| formula | symmetry | functional | reflectance (λ = 450 nm) [%] | reflectance (λ = 550 nm) [%] | reflectance (λ = 633 nm) [%] | reflectance (λ = 650 nm) [%] |
|---|---|---|---|---|---|---|
| Ca-Mg-Zn compound CaMg2Zn6 | Immm, no. 71 | r²SCAN | 71 | 75 | 74 | 74 |
| Sc-Zr-Ir compound Sc4ZrIr5 | P4/mmm, no. 123 | r²SCAN | 36 | 50 | 61 | 63 |
| titanium niobium phosphide TiNbP | Pnma, no. 62 | r²SCAN | 50 | 55 | 57 | 57 |
| YbSn3 | Pm-3m | r²SCAN | 77 | 81 | 78 | 79 |
| Ti5Si3B | P63/mcm | r²SCAN | 48 | 51 | 51 | 51 |
| Mn-Ni compound MnNi3 | Pmmm, no. 47 | r²SCAN | 59 | 58 | 60 | 60 |
| La-Pt-Au compound La5PtAu2 | Pbam, no. 55 | r²SCAN | 55 | 65 | 68 | 68 |
| Ti-Co-Ni compound Ti5CoNi4 | P4/mmm, no. 123 | r²SCAN | 50 | 42 | 38 | 38 |